## HgCd<sub>3</sub>BeTe<sub>5</sub> (P1, triclinic)
PBEsol results
hole mass (harmonic mean over directions): 0.186 m_e
highest zone-centre vibration of the computed cell: 423.5 cm⁻¹
energy of mixing from BeCd4Te5 and BeHg4Te5 in the I-4 structure: 1.312 meV/atom

## calcium iron hydride (Fm-3m, cubic)
PBEsol results
remark: doubtful
hole mass (harmonic mean over directions): 9.177 m_e